{"formula": "ZnAl2S4", "sg": "Fd-3m", "case": "+1.6% uniaxial strain along [110]", "xc": "GGA-PBE", "calculated density [g/cm³]": 3.177, "average nearest-neighbour interatomic distance [Å]": 2.377, "shortest bond length from Al to its first coordination sphere [Å]": 2.419, "longest center-to-vertex distance in the Al coordination polyhedron [Å]": 2.445, "mean strain normal to the load axis [%]": -0.421, "lab value": "unstrained ZnAl2S4 (spinel, Fd-3m): density = 3.306 g/cm³ (X-ray density)"}